First-principles data

1. Ge(111) with a monolayer of H (one on each outermost Ge atom), etch step (*Ge)GeF3 + HF(g) + H2O(g) → *GeH + GeF4(g) + H2O(g) (HF breaking the last Ge-Ge back bond, with H2O as the proton's relay; once the site has reacted with 2 HF), computational cell spanning 1.25 nm² in the surface plane: r2SCAN+rVV10 (remark: not checked against measurements; may include the relief of strain in an etched pit; other bonds change too; the product probably lies well above its usual form) reaction energy (from the separated reactants to the separated products) 1.37 eV
2. rutile-type TiO2 with 1 Ga and 1 Sb substituted on the Ti sublattice per 16-formula-unit cell, lowest-energy arrangement found, fully relaxed cell, Fmm2: HSE06 on r2SCAN+rVV10 geometries (remark: not checked against measurements) calculated band gap 3.36 eV
3. α-cristobalite SiO2(101) with 4.9 single silanols per nm², reaction O-AlEt2* + H → O-AlEt* + C2H6 (ligand's removal by a hydrogen atom; following O-H* + AlEt3 → O-AlEt2* + C2H6; the grafted Al is bonded to one O and one OH of the surface), 1.63 nm² cell: r2SCAN+rVV10 highest occupied level of the slab (before the step, relative to vacuum) -5.91 eV, lowest unoccupied level of the slab (before the step, relative to vacuum) -1.64 eV, change in the cell's outward dipole (at the transition state, from the surface before the step) -0.22 e Å
4. hydroxylated (-111) surface of monoclinic HfO2 with 2.3 terminal and 2.3 bridging OH groups per nm², surface O atom (bonded to 2 Hf, and to Ti of the adsorbate; 0.7 Å below the adsorbate-free surface's top heavy atom) beside the adsorbed product of the step O-H* + O-Ti(OiPr)3* → (O)2Ti(OiPr)2* + iPrOH (earlier: Ti(OiPr)4 binds at O-H and loses OiPr as iPrOH), surface concentration Γ = 0.76 nm⁻²: HSE06 ΔSCF on r2SCAN+rVV10 geometries (remark: its lab check passed, but had no case like this; the product may have lower forms) core-level O 1s binding energy (from the vacuum level of the adsorbate-free surface, calibrated to one measured line) 535.07 eV, core-level O 1s binding-energy shift (relative to the substrate's own line) -0.12 eV